Calculated properties

formula; symmetry; case; method; remark; result
A15 Cr3Rh; -; -; revTPSS; -; density of electronic states g(E) within roughly 0.4 eV on either side of the Fermi level 1.446 states/eV per atom
hexagonal Mg2PdAl; #194; -; DFT (LDA); -; density of electronic states g(E) within roughly 0.4 eV on either side of the Fermi level 0.318 states/eV per atom
orthorhombic Mn4Fe2AlGa; #47; (2+2) SL; DFT-PBEsol; -; "density of electronic states g(E) within roughly 0.4 eV on either side of the Fermi level 0.900 states/eV per atom; spin polarization P close to the Fermi level 11.54 %; maximum atom-resolved spin moment 1.901 μB"
tetragonal Ti2Ge; #140; -; DFT (LDA); doubtful: the average over energy may be far from the value at the Fermi level itself, and can even change the other way; density of electronic states g(E) within roughly 0.4 eV on either side of the Fermi level 0.658 states/eV per atom
PtAuIn3; P2/m; 1 + 1 superlattice; DFT-r2SCAN; -; density of electronic states g(E) within roughly 0.4 eV on either side of the Fermi level 0.295 states/eV per atom
hexagonal YAgSi; #194; -; DFT-PBEsol; -; density of electronic states g(E) within roughly 0.4 eV on either side of the Fermi level 0.414 states/eV per atom
Ni4BC; P-6m2; 1 + 1 superlattice; DFT-r2SCAN; -; density of electronic states g(E) within roughly 0.4 eV on either side of the Fermi level 0.482 states/eV per atom
L12 ZrIr3; #221; -; DFT-r2SCAN; -; density of electronic states g(E) within roughly 0.4 eV on either side of the Fermi level 0.696 states/eV per atom